Calculated properties

Ag₂SbBr₅ (Cm, #8)
functional: r2SCAN+rVV10
me*[010]: 0.37 m_e
me* (3° from [10−1]): 0.55 m_e
electron effective mass me* at 22° from the (001) normal: 3.5 m_e

Rh₅Pt₄ (I4/mmm, #139)
functional: DFT (r2SCAN)
450 nm reflectance: 76 %
550 nm reflectance: 80 %
633 nm reflectance: 81 %
650 nm reflectance: 81 %

NiCr3S6 (R-3)
functional: DFT (r2SCAN)
bulk elastic modulus: 70 GPa

C₃₆H₃₆N₂O₃Zn (C2, #5)
functional: r2SCAN+rVV10
density-of-states mass of conduction electrons: 15 m_e
Nc at room temperature: 1.4e+21 cm^-3
E_CB2 − E_CB1: 0.03 eV
hole eff. mass: 15 m_e
effective hole mass for density of states calculations: 8.3 m_e
valence-band effective DOS at room temperature: 6e+20 cm^-3